At the HSE06 hybrid DFT level, Cl substituting for I in RbAgI2 (I-4m2) (1 in 18) shows a lattice constant a of 4.557 Å, a lattice constant c of 15.26 Å, a mean distance from the doped site to its 2 nearest neighbours of 2.669 Å and a change in volume per atom of -1.436 %. According to r2SCAN meta-GGA, a sulfur atom occupying a selenium lattice site (site 2 of 6) in monoclinic InBi3Se6 (P21/m, No. 11) (1-in-24 replacement) has a lattice constant a of 12.53 Å, a lattice constant b of 4.158 Å, a lattice constant c of 12.71 Å, a mean distance from the doped site to its 4 nearest neighbours of 2.941 Å and a change in volume per atom of -0.291 %. According to r2SCAN meta-GGA, a gold atom occupying a silver lattice site in tetragonal Ag2Pd9Sc (P4/mmm, No. 123) (1-in-8 replacement) has a lattice constant a of 3.964 Å, a lattice constant c of 11.87 Å, a mean distance from the doped site to its 12 nearest neighbours of 2.804 Å and a change in volume per atom of 0.030 %. According to r²SCAN+D3(BJ), Bi substituting for V (next to 6 Se) in Mo2V2S3Se5 (P3m1) (1 in 6) has a lattice constant a of 3.312 Å, a lattice constant c of 25.19 Å, a mean distance from the doped site to its 6 nearest neighbours of 2.803 Å and a change in volume per atom of 3.266 %. According to DFT (PBEsol), a potassium atom occupying a sodium lattice site in monoclinic AuNaO2 (P21/m, No. 11) (1-in-8 replacement) has a lattice constant a of 3.717 Å, a lattice constant b of 5.899 Å, a lattice constant c of 5.944 Å, a mean distance from the doped site to its 6 nearest neighbours of 2.657 Å and a change in volume per atom of 4.146 %. At the r2SCAN meta-GGA level, a lead atom occupying an arsenic lattice site in rhombohedral La2AsTe (R-3m, No. 166) (25% Pb-doped) shows a lattice constant a of 4.509 Å, a lattice constant c of 22.44 Å, a mean distance from the doped site to its 6 nearest neighbours of 3.173 Å and a change in volume per atom of 3.066 %. According to DFT (PBEsol), hexagonal Os2U (P63/mmc, No. 194) has a lattice constant a of 5.388 Å and a lattice constant c of 8.135 Å. According to r2SCAN meta-GGA, cubic Nb3Se (Pm-3n, No. 223) has a lattice constant a of 5.141 Å, a density of 8.743 g/cm³, a mean distance to the nearest neighbour of 2.646 Å and a mean distance from Se to its 12 nearest neighbours of 2.874 Å. At the r2SCAN meta-GGA level, Cl substituting for O in alpha-PbO2 (Pbcn) (1 in 16) shows a lattice constant a of 5.099 Å, a lattice constant b of 6.120 Å, a lattice constant c of 5.595 Å, a mean distance from the doped site to its 3 nearest neighbours of 2.579 Å and a change in volume per atom of 6.030 %. According to r²SCAN+D3(BJ), a phosphorus atom occupying a selenium lattice site (next to 2 Hf and 1 V) in monoclinic V2ZrHf2Se10 (C2/m, No. 12) (5% P-doped) has a lattice constant a of 13.65 Å, a lattice constant b of 3.639 Å, a lattice constant c of 13.92 Å, a mean distance from the doped site to its 3 nearest neighbours of 2.476 Å and a change in volume per atom of -1.137 %. According to DFT (PBEsol), orthorhombic Ni5PtFe2 (Cmmm, No. 65) has a lattice constant a of 7.140 Å, a lattice constant b of 7.142 Å and a lattice constant c of 3.544 Å. At the r2SCAN meta-GGA level, rhombohedral YLaPS (R3m, No. 160) shows a lattice constant a of 4.087 Å, a lattice constant c of 20.17 Å, a density of 4.964 g/cm³, a mean distance to the nearest neighbour of 2.852 Å and a shortest distance between two atoms of 2.809 Å.